Rh in Fm3̄m, No. 225, substitutional Cu on the Rh site at the 1/2⟨110⟩ 60° dislocation, b = 1/2⟨110⟩, ξ ∥ ⟨110⟩, (111) glide plane, defect repeated periodically every 8.0 Å along the line by PBEsol => Cu nearest-neighbour distance at the dislocation core 2.51 Å, Loewdin partial charge of the copper atom at the dislocation core 0.55 e, lowest-energy site to core center distance 3.0 Å, excess Voronoi volume of the lowest-energy site, evaluated in the undecorated dislocation core -2.5 %
an O vacancy in amorphous In-Ga-Zn oxide (In:Ga:Zn = 1:3:6), 154-atom sample no. 3 by HSE06 (relaxed in HSE06) + transition-state theory with r2SCAN prefactors (remark: a learned potential made the glass; not checked against measurements) => activation energy for defect diffusion (charge +2, 100–400 °C) 1.52 eV, log10 D0 (cm²/s), q = +2, 100–400 °C -1.0
the reaction HCN* → CN* + H* on Mo/Si-terminated tetragonal MoSi2(110) by RPBE//rev-vdW-DF2 (remark: not checked against measurements) => reaction energy with each species adsorbed separately 0.99 eV
free-standing monolayer 1H-MoS₂ at 2% biaxial tension with two S vacancies, one in each face and as close as possible, plus one adsorbed Na atom by RPBE on r2SCAN+rVV10 geometries (remark: not checked against measurements) => penetration barrier through the sheet from the landing site 5.27 eV